Task: estimate the rev-vdW-DF2 result for the band of the in-plane vibration of H bonded to three Ru (the higher in wavenumber of 2 such; one mode per cell) at the reacting site after the step H2O → OH* + H* (H2O dissociates at a bond to H) on bare Ru(0001) surface (cell area 1.0 nm²) (remark: such values missed their lab check in r2SCAN+rVV10; the product may have lower forms).
Answer: harmonic wavenumber 792 cm-1

Q: What does DFT (PBEsol) give for the band of the wag of CH2 bonded to C and N (mixed with the umbrella of CH3 bonded to C; one mode per cell) at the reacting site after the step Si-H* + Hf(NEtMe)4 → Si-NEtMe* + HfH(NEtMe)3 on H-terminated Si(100)-(2×1) (one H per dimer atom) (cell area 1.2 nm²) (remark: the product may have lower forms)?
A: The harmonic wavenumber is 1315 cm-1.

Q: What does ωB97X-D3(BJ) give for gaseous MoO3 (name: molybdenum trioxide)?
A: The harmonic vibrational frequency of mode 1 of 6 (ascending order) is 235 cm-1, the harmonic vibrational frequency of mode 2 of 6 (ascending order) is 344 cm-1, the harmonic vibrational frequency of mode 3 of 6 (ascending order) is 346 cm-1, the harmonic vibrational frequency of mode 4 of 6 (ascending order) is 1019 cm-1, the harmonic vibrational frequency of mode 5 of 6 (ascending order) is 1020 cm-1 and the harmonic vibrational frequency of mode 6 of 6 (ascending order) is 1064 cm-1.

Q: What does RPBE at r²SCAN's lattice give for Ga-site B in wurtzite GaN (space group P6₃mc) (charge 0, C3v symmetry, local vibrational mode: the highest of 4, 2-fold degenerate) (remark: may lie within the host's longitudinal optical band)?
A: The harmonic wavenumber is 758 cm-1.

Task: estimate the DFT (r2SCAN) result for a pair made of a Si-on-N antisite and Si-site Ge in beta-N₄Si₃ (space group P6₃/m) (charge +3, Cs symmetry, local vibrational mode: the 4th highest of 4, mostly of atoms other than the defect's Si, in a phonon gap) (remark: its lab check passed, but had no case like this; may lie within the host's longitudinal optical band).
Answer: harmonic wavenumber 758 cm-1 and ω_harm (defect ²⁸Si → ³⁰Si) 757 cm-1

Q: What does DFT (PBEsol) give for the band of the rock of CH3 bonded to N (the 3rd highest in wavenumber of 4 such; one mode per cell) at the reacting site before the step O-H* + O-SiMe2(NMe2)* → (O)2SiMe2* + HNMe2 (earlier: SiMe2(NMe2)2 binds at O-H and loses NMe2 as HNMe2) on amorphous SiO₂ with a surface OH density of 4.1 nm⁻² (cell area 1.5 nm²) (remark: such values missed their lab check in r2SCAN+rVV10; one small patch, and a learned potential made the glass)?
A: The harmonic wavenumber is 1069 cm-1.

Task: estimate the rev-vdW-DF2 result for the band of the O-H stretch of OH bonded to two Al (the lower in wavenumber of 2 such; 2 modes per cell) at the reacting site before the step O-H* + HfCl4 → O-HfCl3* + HCl on α-Al₂O₃(0001) (hydroxylated, bridging OH: 15.3 nm⁻²) (cell area 1.4 nm²) (remark: such values missed their lab check in r2SCAN+rVV10).
Answer: intensity-weighted harmonic frequency ΣI_iω_i/ΣI_i 3672 cm-1

Task: estimate the RPBE at r²SCAN's lattice result for Ta on Hf's site next to interstitial N in monoclinic HfO2 (space group P21/c) (charge 0, at a 3-fold site of O, C1 symmetry, local vibrational mode: the only one, mainly a stretch of O-N) (remark: its lab check passed, but had no case like this).
Answer: harmonic wavenumber 890 cm-1

Q: What does rev-vdW-DF2 give for the band of the bend of GeH bonded to three Ge (2 modes per cell) at the reacting site after the step O-H* + MoO2Cl2 → O-MoO2Cl* + HCl on (2×1)-reconstructed Ge(100) surface with each dimer capped by one OH and one H and all OH on the same side of the row (cell area 1.3 nm²) (remark: the product may have lower forms)?
A: The intensity-weighted harmonic frequency ΣI_iω_i/ΣI_i is 521 cm-1.

Task: estimate the HSE06 at r²SCAN's lattice result for a pair made of O-site F and Zn-site Cu in zincite (OZn) (charge +1, Cs symmetry, local vibrational mode: the 2nd highest of 2, in a phonon gap) (remark: its lab check passed, but had no case like this).
Answer: harmonic wavenumber 282 cm-1

Task: estimate the RPBE result for the H interstitial in molybdenite (MoS₂) (space group P6₃/mmc) (2H polytype, at the measured lattice, charge +1, C3v symmetry, local vibrational mode: the 2nd highest of 2, a bend or wag of H across its bond to S, 2-fold degenerate).
Answer: harmonic wavenumber 500 cm-1

Task: estimate the RPBE at r²SCAN's lattice result for a pair made of the H interstitial and a Si-site vacancy in zincblende GeSi (space group F-43m) (an ordered alloy, charge 0, Cs symmetry, local vibrational mode: the 3rd highest of 3, a bend or wag of H across its bond to Ge).
Answer: harmonic frequency calculated in the 64-atom host supercell with one k-point 455 cm-1

Task: estimate the HSE06 at r²SCAN's lattice result for a pair made of the H interstitial and O-site C in HfO₄Zr (space group Pc) (polar orthorhombic phase, Hf and Zr in alternate (001) planes, charge -1, at a 4-fold site of O, C1 symmetry, local vibrational mode: the highest of 3, mainly a stretch of C-H).
Answer: harmonic wavenumber 2987 cm-1

Q: What does DFT (r2SCAN) give for a pair made of interstitial O and In-site Ga in c-In₂O₃ (charge 0, C1 symmetry, local vibrational mode: the only one, mainly a stretch of O-O) (remark: its lab check passed, but had no case like this)?
A: The harmonic wavenumber is 913 cm-1, the harmonic vibrational frequency with ¹⁸O substituted for ¹⁶O at the defect O atom is 887 cm-1 and the ω_harm (¹⁶O → ¹⁸O at an O 1.49 Å from the defect O) is 888 cm-1.

Task: estimate the rev-vdW-DF2 result for the band of the scissor of OH2 bonded to Al (the higher in wavenumber of 2 such; one mode per cell) on AlN(0001) with H₂O on one quarter of the topmost Al atoms and OH on all the others (cell area 1.0 nm²) (remark: the slab has an unscreened polarization field).
Answer: harmonic wavenumber 1548 cm-1

Task: estimate the r²SCAN+rVV10 result for the band of the bend of OH bonded to In and Zn (the higher in wavenumber of 2 such; one mode per cell) on amorphous InGaZnO₄ with a surface OH density of 6.9 nm⁻² (cell area 1.2 nm²) (remark: such values missed their lab check in r2SCAN+rVV10; one small patch, and a learned potential made the glass).
Answer: harmonic wavenumber 863 cm-1 and harmonic wavenumber after deuteration (H → D) 643 cm-1

Task: estimate the PBEsol at r²SCAN's lattice result for a pair made of interstitial O and interstitial O in m-O₂Zr (charge +2, C1 symmetry, local vibrational mode: the 2nd highest of 2) (remark: its lab check passed, but had no case like this; may lie within the host's longitudinal optical band).
Answer: harmonic wavenumber 849 cm-1

Task: estimate the ωB97X-D3(BJ) result for gaseous AsHBr2 (name: dibromoarsine).
Answer: harmonic vibrational frequency of mode 1 of 6 (ascending order) 106 cm-1, harmonic vibrational frequency of mode 2 of 6 (ascending order) 313 cm-1, harmonic vibrational frequency of mode 3 of 6 (ascending order) 314 cm-1, harmonic vibrational frequency of mode 4 of 6 (ascending order) 737 cm-1, harmonic vibrational frequency of mode 5 of 6 (ascending order) 777 cm-1 and harmonic vibrational frequency of mode 6 of 6 (ascending order) 2252 cm-1

Q: What does rev-vdW-DF2 give for the band of the Ti-F stretch of F bonded to Ti (one mode per cell) on fluorinated anatase TiO2(101), with 5.2 terminal F and 5.2 bridging F per nm² (cell area 1.2 nm²) (remark: such values missed their lab check in r2SCAN+rVV10)?
A: The harmonic wavenumber is 759 cm-1.

Task: estimate the DFT (r2SCAN) result for a pair made of the O interstitial and a C-on-Si antisite in 4H-CSi (4H polytype, charge 0, C1 symmetry, local vibrational mode: the 4th highest of 6, mostly of atoms other than the defect's O and C, in a phonon gap) (remark: its lab check passed, but had no case like this).
Answer: harmonic wavenumber 689 cm-1 and vibrational frequency in the harmonic approximation with the defect's C labelled as ¹³C rather than ¹²C 687 cm-1

Q: What does ωB97X-D3(BJ) give for gaseous TiOF2⁻ (doublet, anion of: difluorooxotitanium)?
A: The harmonic vibrational frequency of mode 1 of 6 (ascending order) is 93 cm-1, the harmonic vibrational frequency of mode 2 of 6 (ascending order) is 171 cm-1, the harmonic vibrational frequency of mode 3 of 6 (ascending order) is 241 cm-1, the harmonic vibrational frequency of mode 4 of 6 (ascending order) is 525 cm-1, the harmonic vibrational frequency of mode 5 of 6 (ascending order) is 626 cm-1 and the harmonic vibrational frequency of mode 6 of 6 (ascending order) is 972 cm-1.